First-principles data

ωB97M-V/SMD//B3LYP-D4 with no outer waters run on [RuF2(OH)4]²⁻ in aqueous solution, triplet state, octahedral geometry finished: highest occupied MO energy = -8.647 eV, lowest unoccupied MO energy (orbital may be spatially diffuse) = -0.049 eV, gas-to-solution transfer energy (continuum solvent model) = -918.9 kJ mol⁻¹, dipole moment relative to the centre of mass = 4.77 D
ωB97M-V/SMD//B3LYP-D4 with no outer waters run on [Al(HO2)(H2O)5]²⁺(aq), octahedral, singlet, ligand bound by 1 O, protonated at O; ligand, in any protonation state: peroxide finished: highest occupied MO energy = -10.201 eV, lowest unoccupied MO energy (orbital may be spatially diffuse) = 0.307 eV, gas-to-solution transfer energy (continuum solvent model) = -998.3 kJ mol⁻¹, dipole moment relative to the centre of mass = 11.69 D
ωB97M-V/SMD//B3LYP-D4 with no outer waters run on [Ga(H2PO4)(OH)(H2O)4]+ (solvent: water), octahedral, singlet, ligand bound by 1 phosphoryl O, protonated at phosphoryl O ×2; ligand, in any protonation state: phosphate finished: highest occupied MO energy = -10.955 eV, lowest unoccupied MO energy (orbital may be spatially diffuse) = 0.322 eV, gas-to-solution transfer energy (continuum solvent model) = -414.0 kJ mol⁻¹, dipole moment relative to the centre of mass = 16.19 D
ωB97M-V/SMD//B3LYP-D4 with no outer waters run on [Ni(C2H3N3)2(H2O)4]²⁺(aq), octahedral, triplet, ligand bound by 2 ring N, protonated at ring N ×2; ligand, in any protonation state: 1,2,4-triazole finished: highest occupied MO energy = -10.458 eV, lowest unoccupied MO energy (orbital may be spatially diffuse) = 0.502 eV, gas-to-solution transfer energy (continuum solvent model) = -778.4 kJ mol⁻¹, dipole moment relative to the centre of mass = 5.61 D
ωB97M-V/SMD//B3LYP-D4 with no outer waters run on aqueous [Cu(C2H4NO2)(OH)(H2O)2], square pyramidal, doublet, ligand bound by 1 amine N and 1 carboxyl O; ligand, in any protonation state: glycinate finished: highest occupied MO energy = -9.479 eV, lowest unoccupied MO energy (orbital may be spatially diffuse) = 0.075 eV, gas-to-solution transfer energy (continuum solvent model) = -158.2 kJ mol⁻¹, molecular dipole moment = 6.75 D
ωB97M-V/SMD//B3LYP-D4 with no outer waters run on aqueous [Fe(C3H4N2)(OH)(H2O)4]⁺, octahedral, quintet, ligand bound by 1 ring N, protonated at ring N; ligand, in any protonation state: pyrazole finished: highest occupied MO energy = -8.143 eV, lowest unoccupied MO energy (orbital may be spatially diffuse) = 0.482 eV, gas-to-solution transfer energy (continuum solvent model) = -300.5 kJ mol⁻¹, dipole moment relative to the centre of mass = 7.58 D
ωB97M-V/SMD//B3LYP-D4 with no outer waters run on aqueous [Ta(C3H6NO3)(OH)4], octahedral, singlet, ligand bound by 1 alcohol O and 1 carboxyl O, protonated at amine N; ligand, in any protonation state: L-serinate finished: highest occupied MO energy = -10.208 eV, lowest unoccupied MO energy (orbital may be spatially diffuse) = 0.768 eV, gas-to-solution transfer energy (continuum solvent model) = -189.1 kJ mol⁻¹, molecular dipole moment = 15.02 D
ωB97M-V/SMD//B3LYP-D4 with no outer waters run on aqueous [Ru(NH3)(OH)(H2O)4]⁺, octahedral, singlet finished: highest occupied MO energy = -7.368 eV, lowest unoccupied MO energy (orbital may be spatially diffuse) = 0.465 eV, gas-to-solution transfer energy (continuum solvent model) = -345.7 kJ mol⁻¹, dipole moment relative to the centre of mass = 8.66 D
ωB97M-V/SMD//B3LYP-D4 with no outer waters run on aqueous [RuF2(OH)3(H2O)]²⁻, octahedral, doublet finished: highest occupied MO energy = -7.374 eV, lowest unoccupied MO energy (orbital may be spatially diffuse) = 0.933 eV, gas-to-solution transfer energy (continuum solvent model) = -988.2 kJ mol⁻¹, dipole moment relative to the centre of mass = 6.76 D
ωB97M-V/SMD//B3LYP-D4 with no outer waters run on [Cu(NO3)2(H2O)4](aq), octahedral, doublet, ligand bound by 2 O; ligand, in any protonation state: nitrate finished: highest occupied MO energy = -10.490 eV, lowest unoccupied MO energy (orbital may be spatially diffuse) = -1.036 eV, gas-to-solution transfer energy (continuum solvent model) = -130.2 kJ mol⁻¹, molecular dipole moment = 0.02 D
ωB97M-V/SMD//B3LYP-D4 with no outer waters run on aqueous C4H2O4²⁻, singlet; ligand, in any protonation state: maleate finished: highest occupied MO energy = -9.112 eV, lowest unoccupied MO energy (orbital may be spatially diffuse) = 1.179 eV, gas-to-solution transfer energy (continuum solvent model) = -893.0 kJ mol⁻¹, dipole moment relative to the centre of mass = 7.71 D
ωB97M-V/SMD//B3LYP-D4 with no outer waters run on [Ge(C6H6O7)(OH)2(H2O)](aq), trigonal bipyramidal, singlet, ligand bound by 1 alcohol O and 1 carboxyl O, protonated at carboxyl O ×2; ligand, in any protonation state: citrate finished: highest occupied MO energy = -10.330 eV, lowest unoccupied MO energy (orbital may be spatially diffuse) = 0.498 eV, gas-to-solution transfer energy (continuum solvent model) = -205.0 kJ mol⁻¹, molecular dipole moment = 11.26 D